Calculations on a neutral Mg<sub>Al</sub> center in MgY<sub>2</sub>AlN (P4/mmm) (simulation box of 40 atoms) with DFT-PBEsol yield a density of states within about 0.4 eV of the Fermi level of 0.336 states/eV per atom.
With r2SCAN+D3(BJ), we obtain for a (11-20)-oriented AgIn<sub>3</sub> surface (P-6m2) (film thickness 6.5 Å) (remark: doubtful) a density of states within about 0.2 eV of the Fermi level of 0.337 states/eV per atom.
Calculations on Mg substituting for Zn (next to 4 Ru and 8 Zn) in RuAg2Zn5 (C2/m) (1 in 20) with DFT-HSE06 (remark: doubtful: the average over energy may be far from the value at the Fermi level itself, and can even change the other way) yield a density of states within about 0.4 eV of the Fermi level of 0.291 states/eV per atom.
With HSE06+D3, we obtain for a 2D form of GaSF (Pnnm) (1L) an electron affinity of 4.3 eV.
Calculations on BiSbIn<sub>6</sub>S<sub>12</sub> (Pm) with DFT-PBEsol yield a mean electron effective mass of 0.38 electron masses.
Calculations on Mg3La3Pt2Pd (P-62m) with DFT-PBEsol (remark: without LO-TO splitting) yield a highest zone-center phonon frequency of 271 cm⁻¹.
With r2SCAN+rVV10, we obtain for a neutral Fe-on-Ti antisite in TiNbFe4 (F-43m) (24-atom cell) (remark: doubtful) a density of states within about 0.4 eV of the Fermi level of 0.867 states/eV per atom, a spin polarisation near the Fermi level of -5.48 %, a net spin moment of the cell of 33.47 μB and a largest spin moment on one atom of 3.154 μB.
With DFT-r2SCAN, we obtain for a (0001)-oriented Pd<sub>6</sub>Ga<sub>8</sub>Al surface (R-3) (film thickness 10.3 Å) a work function of 4.4 eV.